Relaxed structures from a DFT study of Ti on Si's site near the interface of pseudomorphic Si0.75Ge0.25 on Si(001)

They can include metastable forms and reference structures, such as a clean host or a free molecule. Learned potentials proposed many of the starting structures, and made any amorphous part.

A periodic cell (Ge30Si209Ti, charge +1, net moment 1 μB), relaxed in r2SCAN:
240
Lattice="12.174 0 0 0 12.174 0 0 0 32.9198" pbc="T T T"
Si 7.915 0.6 0.691
Si 11.564 1.855 0.696
Si 3.039 3.033 0.714
Si 6.681 4.287 0.693
Ge 10.344 5.476 0.717
Si 1.83 6.686 0.712
Si 5.47 7.927 0.71
Ge 9.122 9.136 0.717
Ge 0.629 10.31 0.694
Si 4.27 11.566 0.718
Ge 0.014 0.027 2.09
Si 3.66 1.217 2.084
Ge 7.311 2.445 2.086
Si 10.969 3.635 2.108
Si 2.408 4.852 2.065
Si 6.107 6.109 2.058
Si 9.752 7.311 2.121
Si 1.231 8.482 2.11
Si 4.859 9.74 2.09
Si 8.474 10.979 2.09
Ge 4.25 5.498 3.441
Si 7.912 6.712 3.44
Si 1.864 0.612 3.47
Si 5.471 1.8 3.464
Si 9.163 3.031 3.479
Si 0.604 4.277 3.462
Si 11.582 7.897 3.478
Si 3.041 9.137 3.468
Si 6.672 10.355 3.464
Ge 10.308 11.57 3.498
Si 6.09 0.006 4.842
Si 3.614 7.321 4.843
Si 7.297 8.519 4.793
Si 10.975 9.713 4.83
Si 2.468 10.976 4.827
Si 9.723 1.246 4.894
Ge 1.211 2.437 4.87
Ge 4.871 3.628 4.878
Ge 8.533 4.88 4.855
Si 0.006 6.08 4.857
Si 7.89 0.644 6.225
Si 1.824 6.686 6.225
Ge 5.482 7.887 6.206
Ge 9.137 9.083 6.203
Ge 0.621 10.37 6.223
Si 4.263 11.617 6.202
Si 11.537 1.829 6.271
Si 3.032 3.052 6.283
Si 6.708 4.256 6.263
Si 10.383 5.468 6.251
Si 0.003 0.031 7.642
Si 3.657 1.227 7.619
Si 7.305 2.443 7.622
Si 10.96 3.654 7.638
Si 2.432 4.881 7.623
Si 6.082 6.056 7.625
Si 9.724 7.252 7.618
Si 1.212 8.503 7.582
Ge 4.886 9.788 7.599
Ge 8.541 10.978 7.613
Si 1.836 0.632 8.991
Si 5.477 1.858 8.978
Si 9.128 3.036 8.997
Si 0.615 4.27 8.999
Si 4.263 5.449 8.988
Si 7.906 6.652 8.974
Ge 11.557 7.919 8.998
Ge 3.009 9.149 8.997
Si 6.714 10.359 9.001
Si 10.378 11.578 9.021
Ge 6.116 0.03 10.373
Si 9.731 1.215 10.365
Si 1.259 2.459 10.357
Si 4.87 3.649 10.378
Si 8.485 4.848 10.356
Si 0.03 6.082 10.38
Ge 3.661 7.276 10.404
Ge 7.314 8.505 10.375
Si 10.957 9.764 10.406
Si 2.385 10.988 10.374
Ge 11.594 1.8 11.735
Ge 10.327 5.514 11.729
Si 7.948 0.639 11.782
Si 3.051 3.055 11.757
Si 6.686 4.26 11.753
Si 1.81 6.679 11.788
Si 5.498 7.879 11.793
Si 9.14 9.167 11.772
Si 0.61 10.345 11.765
Ge 4.226 11.582 11.764
Si 3.618 1.244 13.148
Si 7.319 2.459 13.129
Si 2.469 4.878 13.14
Si 9.679 7.335 13.135
Si 1.259 8.535 13.126
Si 8.514 10.972 13.142
Ge 10.945 3.66 13.167
Si 6.083 6.064 13.154
Ge 4.879 9.714 13.183
Si 0.032 12.146 13.155
Si 1.84 0.574 14.524
Ge 5.478 1.833 14.529
Si 9.094 3.076 14.538
Si 0.675 4.2 14.482
Si 4.265 5.486 14.542
Si 7.894 6.701 14.519
Ge 11.55 7.952 14.484
Si 10.338 11.617 14.475
Si 3.03 9.111 14.565
Si 6.728 10.364 14.552
Ge 9.714 1.236 15.927
Ge 1.243 2.407 15.938
Si 4.876 3.683 15.922
Si 8.503 4.896 15.901
Ge 0.063 6.008 15.891
Si 3.64 7.295 15.926
Si 7.305 8.517 15.892
Si 10.93 9.846 15.889
Si 2.416 10.939 15.911
Si 6.077 12.154 15.926
Si 7.873 0.593 17.305
Si 11.56 1.829 17.32
Si 3.084 3.068 17.31
Si 6.7 4.272 17.285
Si 10.315 5.454 17.296
Si 5.481 7.921 17.268
Si 9.11 9.14 17.277
Si 0.661 10.313 17.349
Si 4.242 11.558 17.274
Si 1.886 6.824 17.428
Ti 11.847 8.014 17.487
Si 3.658 1.216 18.646
Si 7.298 2.439 18.65
Si 6.077 6.095 18.637
Si 4.851 9.733 18.636
Si 0 12.161 18.648
Si 10.958 3.654 18.675
Si 2.438 4.893 18.654
Si 9.685 7.291 18.699
Si 8.519 10.956 18.666
Si 1.828 0.608 20.004
Si 5.477 1.823 20.014
Si 9.123 3.036 20.016
Si 0.62 4.272 20.02
Si 4.265 5.478 20.022
Si 11.685 7.954 19.983
Si 3.065 9.121 20.019
Si 6.679 10.342 20.005
Si 10.355 11.559 20.016
Si 7.862 6.683 20.059
Si 9.738 1.21 21.374
Si 1.216 2.433 21.368
Si 4.871 3.649 21.374
Si 8.529 4.856 21.388
Si 12.171 6.104 21.36
Si 3.646 7.305 21.37
Si 7.294 8.539 21.389
Si 10.956 9.722 21.36
Si 2.425 10.942 21.351
Si 6.082 12.169 21.369
Si 7.91 0.601 22.732
Si 11.565 1.825 22.73
Si 3.041 3.043 22.731
Si 6.692 4.257 22.741
Si 10.357 5.484 22.735
Si 1.823 6.698 22.733
Si 5.471 7.907 22.742
Si 9.135 9.13 22.737
Si 0.605 10.343 22.726
Si 4.252 11.56 22.723
Si 3.649 1.215 24.088
Si 7.305 2.428 24.094
Si 10.958 3.651 24.092
Si 2.431 4.869 24.091
Si 6.088 6.084 24.101
Si 9.738 7.303 24.096
Si 1.215 8.523 24.092
Si 4.864 9.741 24.09
Si 8.521 10.955 24.096
Si 12.172 12.171 24.089
Si 1.824 0.608 25.45
Si 5.475 1.822 25.45
Si 9.131 3.04 25.453
Si 0.608 4.261 25.454
Si 4.257 5.476 25.453
Si 7.915 6.692 25.459
Si 11.565 7.913 25.455
Si 3.041 9.132 25.452
Si 6.692 10.346 25.452
Si 10.348 11.566 25.455
Si 9.74 1.217 26.817
Si 1.217 2.435 26.813
Si 4.868 3.649 26.811
Si 8.521 4.863 26.817
Si 12.172 6.086 26.816
Si 3.65 7.305 26.81
Si 7.304 8.52 26.813
Si 10.956 9.739 26.815
Si 2.434 10.959 26.812
Si 6.083 12.172 26.813
Si 7.909 0.608 28.173
Si 11.567 1.829 28.177
Si 3.044 3.043 28.173
Si 6.691 4.256 28.174
Si 10.346 5.473 28.175
Si 1.826 6.698 28.172
Si 5.477 7.909 28.168
Si 9.129 9.132 28.175
Si 0.61 10.349 28.172
Si 4.258 11.566 28.175
Si 0.005 0.001 29.533
Si 3.652 1.22 29.538
Si 7.298 2.431 29.537
Si 10.957 3.652 29.543
Si 2.437 4.872 29.532
Si 6.079 6.083 29.532
Si 9.733 7.301 29.53
Si 1.221 8.524 29.534
Si 4.872 9.735 29.527
Si 8.52 10.959 29.536
Si 1.828 0.609 30.898
Si 5.474 1.827 30.905
Si 9.124 3.039 30.896
Si 0.616 4.264 30.896
Si 4.256 5.48 30.902
Si 7.902 6.696 30.887
Si 11.563 7.908 30.882
Si 3.053 9.126 30.893
Si 6.691 10.35 30.892
Si 10.351 11.573 30.89
Si 8.496 4.867 32.242
Si 0.019 6.098 32.249
Si 7.276 8.516 32.246
Si 10.953 9.736 32.225
Si 2.473 10.961 32.245
Si 9.743 1.219 32.263
Si 1.22 2.438 32.259
Si 4.858 3.654 32.267
Si 3.65 7.305 32.27
Si 6.087 12.171 32.263

A periodic cell (Ge30Si209Ti), relaxed in r2SCAN:
240
Lattice="12.174 0 0 0 12.174 0 0 0 32.9198" pbc="T T T"
Si 7.915 0.603 0.693
Si 11.563 1.859 0.698
Si 3.04 3.036 0.716
Si 6.682 4.29 0.693
Ge 10.344 5.48 0.718
Si 1.829 6.689 0.713
Si 5.469 7.929 0.71
Ge 9.119 9.138 0.717
Ge 0.627 10.314 0.697
Si 4.269 11.569 0.721
Ge 0.011 0.032 2.095
Si 3.659 1.222 2.089
Ge 7.31 2.449 2.09
Si 10.967 3.64 2.112
Si 2.407 4.856 2.068
Si 6.106 6.114 2.061
Si 9.75 7.316 2.125
Si 1.23 8.487 2.114
Si 4.857 9.744 2.094
Si 8.472 10.984 2.094
Ge 4.247 5.508 3.446
Si 7.909 6.721 3.446
Si 1.859 0.623 3.477
Si 5.468 1.809 3.47
Si 9.16 3.041 3.486
Si 0.6 4.287 3.468
Si 11.578 7.908 3.485
Si 3.038 9.148 3.474
Si 6.669 10.365 3.47
Ge 10.304 11.58 3.506
Si 3.61 7.332 4.849
Si 7.294 8.53 4.802
Si 10.971 9.725 4.841
Si 2.462 10.988 4.835
Si 6.086 0.017 4.852
Si 9.717 1.257 4.905
Ge 1.204 2.45 4.88
Ge 4.866 3.639 4.885
Ge 8.529 4.891 4.864
Si 0.002 6.092 4.866
Si 7.884 0.659 6.238
Si 1.818 6.703 6.235
Ge 5.476 7.903 6.215
Ge 9.132 9.1 6.216
Ge 0.616 10.389 6.236
Si 4.255 11.635 6.213
Si 11.528 1.847 6.286
Si 3.025 3.068 6.293
Si 6.701 4.271 6.274
Si 10.378 5.485 6.264
Si 3.648 1.247 7.633
Si 7.296 2.46 7.636
Si 2.425 4.899 7.634
Si 6.074 6.073 7.636
Si 9.718 7.27 7.634
Si 1.206 8.521 7.595
Ge 4.875 9.806 7.609
Ge 8.535 10.995 7.63
Si 12.171 0.052 7.66
Si 10.949 3.675 7.657
Si 1.83 0.658 9.013
Si 5.465 1.882 8.995
Si 9.112 3.063 9.019
Si 0.61 4.293 9.014
Si 4.253 5.473 9.002
Si 7.896 6.673 8.988
Ge 11.552 7.942 9.016
Ge 3.001 9.17 9.013
Si 6.7 10.38 9.012
Si 10.372 11.602 9.04
Ge 6.101 0.052 10.387
Si 9.725 1.244 10.384
Si 1.254 2.49 10.382
Si 4.857 3.677 10.399
Si 8.462 4.876 10.384
Si 0.026 6.105 10.397
Ge 3.65 7.298 10.423
Ge 7.298 8.527 10.386
Si 10.954 9.79 10.428
Si 2.377 11.011 10.394
Ge 10.317 5.539 11.738
Si 7.931 0.672 11.79
Ge 11.586 1.835 11.76
Si 3.043 3.097 11.789
Si 6.654 4.304 11.793
Si 1.802 6.709 11.814
Si 5.484 7.906 11.813
Si 9.123 9.195 11.776
Si 0.609 10.368 11.794
Ge 4.216 11.605 11.789
Si 7.299 2.49 13.143
Si 9.667 7.364 13.13
Si 8.5 11.006 13.142
Si 0.029 0.004 13.176
Si 3.607 1.276 13.166
Ge 10.938 3.699 13.192
Si 2.459 4.918 13.185
Si 6.032 6.109 13.213
Si 1.249 8.555 13.164
Ge 4.865 9.733 13.21
Si 9.077 3.106 14.547
Si 0.655 4.261 14.523
Si 7.893 6.721 14.52
Ge 11.521 7.961 14.491
Si 10.322 11.645 14.475
Si 1.837 0.615 14.553
Ge 5.461 1.869 14.552
Si 4.204 5.571 14.646
Si 3.026 9.128 14.61
Si 6.728 10.39 14.563
Si 6.072 0.007 15.937
Ge 9.709 1.265 15.925
Si 4.852 3.724 15.948
Si 8.486 4.918 15.912
Si 7.362 8.547 15.889
Si 10.94 9.88 15.865
Si 2.415 10.972 15.927
Ge 1.24 2.459 15.958
Ge 0.12 6.069 15.955
Si 3.602 7.392 16.098
Si 7.877 0.611 17.308
Si 11.554 1.852 17.322
Si 3.051 3.189 17.348
Si 6.689 4.293 17.295
Si 10.304 5.475 17.279
Si 5.557 7.966 17.261
Si 9.155 9.157 17.283
Si 0.635 10.309 17.318
Si 4.243 11.591 17.291
Ti 11.824 7.976 17.428
Si 2.042 7.353 17.975
Si 3.643 1.276 18.642
Si 4.921 9.755 18.638
Si 12.168 12.164 18.616
Si 7.302 2.454 18.652
Si 10.963 3.683 18.667
Si 2.446 5.068 18.71
Si 6.076 6.114 18.651
Si 9.668 7.282 18.701
Si 8.538 10.969 18.66
Si 3.073 8.853 19.769
Si 11.653 7.918 19.946
Si 1.832 0.562 19.975
Si 5.487 1.809 20.011
Si 9.138 3.04 20.012
Si 0.641 4.274 20.012
Si 6.721 10.345 20.013
Si 10.371 11.555 20.008
Si 4.311 5.438 20.072
Si 7.864 6.678 20.063
Si 2.413 10.769 21.175
Si 1.226 2.402 21.341
Si 10.951 9.691 21.334
Si 9.744 1.204 21.364
Si 4.908 3.61 21.397
Si 8.541 4.851 21.391
Si 0.002 6.093 21.357
Si 3.712 7.276 21.387
Si 7.308 8.531 21.395
Si 6.09 12.153 21.364
Si 4.214 11.471 22.623
Si 7.915 0.593 22.727
Si 11.576 1.813 22.716
Si 3.046 3.013 22.715
Si 10.37 5.475 22.737
Si 1.846 6.683 22.71
Si 9.146 9.119 22.733
Si 0.625 10.302 22.663
Si 6.718 4.239 22.755
Si 5.499 7.897 22.761
Si 3.639 1.146 24.024
Si 0.019 12.138 24.044
Si 7.322 2.409 24.101
Si 10.966 3.635 24.086
Si 2.44 4.849 24.072
Si 6.105 6.067 24.106
Si 9.747 7.293 24.096
Si 1.225 8.504 24.07
Si 4.87 9.732 24.08
Si 8.529 10.945 24.088
Si 1.829 0.583 25.424
Si 5.465 1.782 25.41
Si 0.619 4.248 25.443
Si 4.262 5.458 25.442
Si 11.578 7.903 25.445
Si 3.045 9.118 25.438
Si 6.696 10.341 25.442
Si 10.369 11.549 25.431
Si 9.146 3.024 25.455
Si 7.928 6.68 25.461
Si 9.758 1.197 26.807
Si 1.226 2.415 26.794
Si 4.866 3.617 26.783
Si 8.531 4.849 26.815
Si 0.007 6.074 26.807
Si 3.654 7.291 26.798
Si 7.307 8.513 26.805
Si 10.965 9.729 26.805
Si 2.438 10.944 26.801
Si 6.088 12.162 26.806
Si 7.918 0.599 28.161
Si 11.579 1.818 28.17
Si 3.048 3.03 28.161
Si 6.69 4.237 28.156
Si 10.354 5.466 28.172
Si 1.831 6.689 28.166
Si 5.479 7.9 28.16
Si 9.133 9.127 28.165
Si 0.615 10.341 28.167
Si 4.26 11.557 28.168
Si 3.655 1.212 29.533
Si 7.305 2.422 29.529
Si 10.965 3.644 29.537
Si 2.441 4.862 29.523
Si 6.079 6.069 29.518
Si 9.737 7.296 29.523
Si 1.224 8.517 29.529
Si 4.873 9.727 29.522
Si 8.524 10.953 29.53
Si 0.011 12.168 29.531
Si 1.832 0.607 30.898
Si 5.478 1.822 30.9
Si 9.128 3.037 30.891
Si 0.621 4.261 30.893
Si 4.258 5.475 30.896
Si 7.902 6.69 30.878
Si 11.564 7.907 30.88
Si 3.054 9.123 30.891
Si 6.692 10.346 30.888
Si 10.353 11.572 30.887
Si 8.498 4.866 32.239
Si 0.021 6.096 32.248
Si 7.276 8.511 32.242
Si 10.954 9.735 32.225
Si 2.474 10.959 32.246
Si 9.744 1.218 32.262
Si 1.223 2.437 32.26
Si 4.86 3.651 32.265
Si 3.651 7.301 32.268
Si 6.088 12.169 32.262

A periodic cell (Ge30Si209Ti, charge -1, net moment 1 μB), relaxed in r2SCAN:
240
Lattice="12.174 0 0 0 12.174 0 0 0 32.9198" pbc="T T T"
Si 7.914 0.603 0.692
Si 11.562 1.858 0.698
Si 3.038 3.035 0.715
Si 6.68 4.29 0.693
Ge 10.342 5.479 0.718
Si 1.828 6.688 0.713
Si 5.468 7.928 0.709
Ge 9.118 9.138 0.716
Ge 0.626 10.313 0.696
Si 4.268 11.568 0.72
Ge 0.01 0.032 2.095
Si 3.657 1.221 2.088
Ge 7.308 2.449 2.09
Si 10.966 3.639 2.112
Si 2.406 4.856 2.068
Si 6.105 6.113 2.061
Si 9.749 7.315 2.125
Si 1.228 8.486 2.114
Si 4.856 9.743 2.094
Si 8.471 10.983 2.094
Ge 4.246 5.508 3.446
Si 7.908 6.721 3.446
Si 1.858 0.623 3.477
Si 5.466 1.808 3.47
Si 9.159 3.041 3.486
Si 0.599 4.287 3.468
Si 11.577 7.907 3.485
Si 3.036 9.147 3.474
Si 6.668 10.364 3.47
Ge 10.302 11.579 3.507
Si 7.293 8.529 4.802
Si 10.97 9.724 4.843
Si 2.461 10.988 4.835
Si 6.084 0.016 4.852
Si 9.716 1.257 4.906
Ge 1.202 2.449 4.881
Ge 4.865 3.639 4.886
Ge 8.529 4.891 4.865
Si 0.001 6.091 4.867
Si 3.608 7.332 4.85
Si 7.882 0.658 6.239
Si 1.817 6.702 6.237
Ge 5.474 7.903 6.216
Ge 9.13 9.098 6.218
Ge 0.615 10.389 6.239
Si 4.254 11.634 6.214
Si 11.526 1.847 6.288
Si 3.023 3.069 6.293
Si 6.701 4.27 6.274
Si 10.377 5.485 6.266
Si 3.647 1.248 7.633
Si 7.295 2.46 7.637
Si 2.424 4.898 7.637
Si 6.074 6.073 7.636
Si 9.717 7.269 7.636
Si 1.205 8.52 7.598
Ge 4.873 9.805 7.612
Ge 8.533 10.994 7.631
Si 12.17 0.052 7.662
Si 10.948 3.675 7.659
Si 1.829 0.659 9.014
Si 5.463 1.883 8.996
Si 9.111 3.062 9.021
Si 0.608 4.292 9.019
Si 4.255 5.473 9.004
Si 7.894 6.673 8.989
Ge 11.551 7.942 9.019
Ge 2.999 9.169 9.018
Si 6.698 10.38 9.015
Si 10.37 11.599 9.041
Ge 6.097 0.053 10.386
Si 9.722 1.24 10.383
Si 1.25 2.487 10.386
Si 4.858 3.677 10.4
Si 8.463 4.877 10.386
Si 0.026 6.104 10.402
Ge 3.652 7.295 10.426
Ge 7.299 8.527 10.389
Si 10.954 9.79 10.432
Si 2.374 11.014 10.395
Ge 10.315 5.542 11.744
Si 7.927 0.67 11.789
Ge 11.583 1.822 11.763
Si 3.043 3.097 11.79
Si 6.655 4.305 11.796
Si 1.804 6.708 11.819
Si 5.485 7.907 11.818
Si 9.123 9.193 11.78
Si 0.609 10.369 11.798
Ge 4.214 11.605 11.791
Si 7.3 2.489 13.146
Si 9.68 7.37 13.14
Si 8.497 11.007 13.139
Si 3.603 1.275 13.169
Ge 10.934 3.69 13.185
Si 2.454 4.914 13.19
Si 6.037 6.11 13.217
Si 1.253 8.557 13.164
Ge 4.862 9.735 13.216
Si 0.017 12.168 13.189
Si 0.644 4.247 14.518
Si 7.9 6.725 14.523
Ge 11.542 7.96 14.492
Si 10.312 11.615 14.492
Si 1.836 0.603 14.556
Ge 5.46 1.868 14.553
Si 9.077 3.106 14.551
Si 4.204 5.573 14.646
Si 3.026 9.128 14.615
Si 6.729 10.389 14.562
Si 6.079 0.008 15.939
Ge 9.716 1.26 15.923
Si 4.852 3.725 15.949
Si 8.499 4.923 15.919
Ge 0.144 6.056 15.941
Si 7.372 8.553 15.893
Si 10.991 9.885 15.888
Si 2.411 10.968 15.936
Ge 1.239 2.451 15.956
Si 3.599 7.389 16.101
Si 7.884 0.614 17.31
Si 11.556 1.852 17.329
Si 3.049 3.187 17.348
Si 6.693 4.296 17.292
Si 10.32 5.497 17.283
Si 5.559 7.968 17.257
Si 9.164 9.155 17.294
Si 0.647 10.304 17.332
Si 4.248 11.589 17.287
Ti 11.791 7.932 17.421
Si 2.013 7.346 17.963
Si 3.644 1.274 18.64
Si 6.074 6.114 18.649
Si 4.921 9.754 18.638
Si 0.006 12.161 18.612
Si 7.303 2.457 18.651
Si 10.964 3.693 18.661
Si 2.444 5.07 18.705
Si 9.651 7.295 18.711
Si 8.547 10.97 18.658
Si 3.058 8.866 19.759
Si 11.659 7.915 19.925
Si 1.832 0.567 19.978
Si 5.487 1.812 20.009
Si 9.142 3.041 20.008
Si 0.64 4.279 20.009
Si 6.727 10.345 20.007
Si 10.38 11.554 20.006
Si 4.307 5.439 20.067
Si 7.863 6.669 20.06
Si 2.415 10.773 21.176
Si 1.228 2.409 21.34
Si 10.953 9.682 21.326
Si 9.747 1.201 21.359
Si 4.907 3.614 21.395
Si 8.539 4.846 21.393
Si 12.17 6.101 21.352
Si 3.706 7.284 21.375
Si 7.308 8.527 21.39
Si 6.091 12.152 21.36
Si 4.213 11.475 22.622
Si 7.917 0.592 22.723
Si 11.577 1.814 22.713
Si 3.046 3.017 22.714
Si 10.371 5.473 22.735
Si 1.844 6.684 22.704
Si 9.147 9.12 22.727
Si 0.622 10.303 22.658
Si 6.717 4.235 22.756
Si 5.495 7.898 22.753
Si 3.64 1.149 24.023
Si 0.019 12.137 24.04
Si 7.32 2.406 24.1
Si 10.965 3.635 24.084
Si 2.441 4.854 24.07
Si 6.103 6.068 24.101
Si 9.745 7.293 24.091
Si 1.225 8.505 24.064
Si 4.868 9.732 24.076
Si 8.527 10.942 24.084
Si 1.827 0.583 25.421
Si 5.464 1.781 25.411
Si 0.619 4.248 25.44
Si 4.262 5.459 25.44
Si 11.578 7.902 25.439
Si 3.043 9.118 25.434
Si 6.694 10.341 25.44
Si 10.367 11.548 25.426
Si 9.145 3.022 25.453
Si 7.926 6.679 25.457
Si 9.757 1.195 26.805
Si 1.226 2.415 26.792
Si 4.866 3.618 26.782
Si 8.529 4.848 26.812
Si 0.006 6.074 26.803
Si 3.653 7.291 26.796
Si 7.305 8.512 26.802
Si 10.964 9.727 26.801
Si 2.437 10.944 26.798
Si 6.086 12.159 26.805
Si 7.917 0.597 28.16
Si 11.578 1.817 28.167
Si 3.047 3.029 28.159
Si 6.689 4.236 28.155
Si 10.353 5.465 28.169
Si 1.83 6.689 28.164
Si 5.478 7.9 28.158
Si 9.133 9.126 28.162
Si 0.614 10.34 28.164
Si 4.258 11.555 28.166
Si 3.654 1.211 29.532
Si 7.304 2.421 29.527
Si 10.964 3.643 29.535
Si 2.44 4.861 29.521
Si 6.078 6.069 29.516
Si 9.736 7.295 29.521
Si 1.223 8.517 29.527
Si 4.872 9.726 29.521
Si 8.523 10.951 29.529
Si 0.01 12.167 29.529
Si 1.83 0.606 30.897
Si 5.477 1.822 30.899
Si 9.127 3.036 30.89
Si 0.62 4.26 30.891
Si 4.257 5.474 30.895
Si 7.901 6.689 30.877
Si 11.563 7.906 30.878
Si 3.053 9.122 30.89
Si 6.691 10.345 30.887
Si 10.352 11.571 30.885
Si 8.496 4.865 32.238
Si 0.019 6.095 32.246
Si 7.274 8.511 32.241
Si 10.953 9.734 32.224
Si 2.473 10.958 32.245
Si 9.742 1.217 32.261
Si 1.221 2.436 32.259
Si 4.859 3.65 32.264
Si 3.65 7.3 32.267
Si 6.087 12.168 32.261
